DFT results

compound  space group  case  method  remark  result
Na<sub>3</sub>Sc<sub>3</sub>Ag<sub>6</sub>As<sub>4</sub>P<sub>2</sub>  P321, trigonal  neutral missing phosphorus atom (V<sub>P</sub>), 36-atom cell  PBE  doubtful: the moment doesn't fit the electron count, so bands are partly filled on this k-mesh  total spin magnetic moment of the cell 0.778 Bohr magnetons; largest single-site spin moment (m<sub>max</sub>) 0.110 Bohr magnetons
Ge3Si3N8  Pm  neutral Si-on-N antisite (site 8 of 8), 28-atom cell  WC  doubtful  total spin magnetic moment of the cell 0.500 Bohr magnetons; largest single-site spin moment (m<sub>max</sub>) 0.070 Bohr magnetons
Cd<sub>2</sub>ZnCl<sub>6</sub>  P-3m1, trigonal  gallium incorporated on the cadmium sublattice (Ga<sub>Cd</sub>), 25% Ga  r²SCAN  -  total spin magnetic moment of the cell 0.999 Bohr magnetons; largest single-site spin moment (m<sub>max</sub>) 0.371 Bohr magnetons
SiPBr  Ima2, orthorhombic  sulfur incorporated on the bromine sublattice (S<sub>Br</sub>), 1 in 10  PBE+D4  -  total spin magnetic moment of the cell 0.999 Bohr magnetons; largest single-site spin moment (m<sub>max</sub>) 0.239 Bohr magnetons
Sc<sub>3</sub>In<sub>2</sub>N<sub>5</sub>  C2/m, monoclinic  titanium incorporated on the indium sublattice (Ti<sub>In</sub>), 1 in 6  PBE  doubtful  total spin magnetic moment of the cell 0.316 Bohr magnetons; largest single-site spin moment (m<sub>max</sub>) 0.128 Bohr magnetons
macedonite (PbTiO<sub>3</sub>)  -  gallium incorporated on the lead sublattice (Ga<sub>Pb</sub>), 1 in 6  PBEsol  doubtful  total spin magnetic moment of the cell 0.998 Bohr magnetons; largest single-site spin moment (m<sub>max</sub>) 0.367 Bohr magnetons
WMo<sub>2</sub>Ge<sub>6</sub>  C222, orthorhombic  neutral molybdenum on the germanium site (Mo<sub>Ge</sub>) (next to 5 Ge, 2 Mo and 3 W), 36-atom cell  LDA  -  total spin magnetic moment of the cell 0.002 Bohr magnetons; largest single-site spin moment (m<sub>max</sub>) 0.000 Bohr magnetons
ScAlN2  Pmn21  neutral Sc vacancy, 32-atom cell  PBE  -  total spin magnetic moment of the cell 2.991 Bohr magnetons; largest single-site spin moment (m<sub>max</sub>) 0.519 Bohr magnetons
Sc3InN4  I4/mmm  C substituting for N (next to 2 In and 4 Sc), 12.5% C  PBEsol0  doubtful  total spin magnetic moment of the cell 0.222 Bohr magnetons; largest single-site spin moment (m<sub>max</sub>) 0.059 Bohr magnetons
stishovite (SiO2)  P42/mnm  N substituting for O, 1 in 16  PBEsol  -  total spin magnetic moment of the cell 0.999 Bohr magnetons; largest single-site spin moment (m<sub>max</sub>) 0.526 Bohr magnetons
Li<sub>2</sub>PdO<sub>2</sub>  Immm, orthorhombic  nitrogen incorporated on the oxygen sublattice (N<sub>O</sub>), 4.17% N  r2SCAN+D3(BJ)-ATM  -  total spin magnetic moment of the cell 1 Bohr magnetons; largest single-site spin moment (m<sub>max</sub>) 0.437 Bohr magnetons
In<sub>2</sub>Al<sub>3</sub>Sb<sub>2</sub>As<sub>3</sub>  Cm, monoclinic  tin incorporated on the antimony sublattice (Sn<sub>Sb</sub>) (next to 1 Al and 3 In), 1 in 6  r²SCAN  doubtful: the moment doesn't fit the electron count, so bands are partly filled on this k-mesh  total spin magnetic moment of the cell 0.556 Bohr magnetons; largest single-site spin moment (m<sub>max</sub>) 0.093 Bohr magnetons
TiPBr  -  neutral phosphorus on the titanium site (P<sub>Ti</sub>) in a sheet, 36-atom cell  PBEsol  doubtful  total spin magnetic moment of the cell 0.500 Bohr magnetons; largest single-site spin moment (m<sub>max</sub>) 0.031 Bohr magnetons
CuAu-ordered InGaSb<sub>2</sub>  -  neutral antimony on the gallium site (Sb<sub>Ga</sub>), 32-atom cell  PBE0  -  total spin magnetic moment of the cell 0.000 Bohr magnetons; largest single-site spin moment (m<sub>max</sub>) 0.000 Bohr magnetons
GeSi<sub>15</sub>  Cm, monoclinic  neutral missing silicon atom (V<sub>Si</sub>) (site 14 of 15), 48-atom cell  PBEsol  doubtful  total spin magnetic moment of the cell 0.250 Bohr magnetons; largest single-site spin moment (m<sub>max</sub>) 0.055 Bohr magnetons
Zr<sub>3</sub>Si<sub>3</sub>N<sub>8</sub>  R3, rhombohedral  neutral missing nitrogen atom (V<sub>N</sub>) (next to 3 Si), 28-atom cell  LDA  -  total spin magnetic moment of the cell 0.923 Bohr magnetons; largest single-site spin moment (m<sub>max</sub>) 0.184 Bohr magnetons
SiGe  P3m1, trigonal  antimony incorporated on the silicon sublattice (Sb<sub>Si</sub>) (site 2 of 6), 1 in 18  PBE  doubtful  total spin magnetic moment of the cell 0.001 Bohr magnetons; largest single-site spin moment (m<sub>max</sub>) 0.000 Bohr magnetons
ScInN<sub>2</sub>  Amm2, orthorhombic  neutral missing indium atom (V<sub>In</sub>) (site 2 of 3), 24-atom cell  optB88-vdW  doubtful: the moment doesn't fit the electron count, so bands are partly filled on this k-mesh  total spin magnetic moment of the cell 0.853 Bohr magnetons; largest single-site spin moment (m<sub>max</sub>) 0.082 Bohr magnetons
MgZn<sub>5</sub>S<sub>6</sub>  P3m1, trigonal  phosphorus incorporated on the sulfur sublattice (P<sub>S</sub>) (site 4 of 6), 1 in 18  PBE  -  total spin magnetic moment of the cell 1 Bohr magnetons; largest single-site spin moment (m<sub>max</sub>) 0.231 Bohr magnetons
ZnGeCSe  I2<sub>1</sub>2<sub>1</sub>2<sub>1</sub>, orthorhombic  lithium incorporated on the zinc sublattice (Li<sub>Zn</sub>), 25% Li  PBEsol  doubtful: the moment doesn't fit the electron count, so bands are partly filled on this k-mesh  total spin magnetic moment of the cell 0.878 Bohr magnetons; largest single-site spin moment (m<sub>max</sub>) 0.106 Bohr magnetons
BaTiO<sub>3</sub>  Pm, monoclinic  neutral missing titanium atom (V<sub>Ti</sub>), 30-atom cell  r²SCAN  doubtful  total spin magnetic moment of the cell 4.001 Bohr magnetons
YOI  -  N substituting for O in a sheet, 1 in 8  PBE  doubtful  total spin magnetic moment of the cell 0.232 Bohr magnetons; largest single-site spin moment (m<sub>max</sub>) 0.058 Bohr magnetons
CuGaI<sub>4</sub>  I-4, tetragonal  neutral missing gallium atom (V<sub>Ga</sub>), 30-atom cell  PBEsol  -  total spin magnetic moment of the cell 0.998 Bohr magnetons; largest single-site spin moment (m<sub>max</sub>) 0.136 Bohr magnetons
SnSi<sub>9</sub>  Cm, monoclinic  neutral missing silicon atom (V<sub>Si</sub>) (site 8 of 9), 30-atom cell  r²SCAN  doubtful: the moment doesn't fit the electron count, so bands are partly filled on this k-mesh  total spin magnetic moment of the cell 0.667 Bohr magnetons; largest single-site spin moment (m<sub>max</sub>) 0.167 Bohr magnetons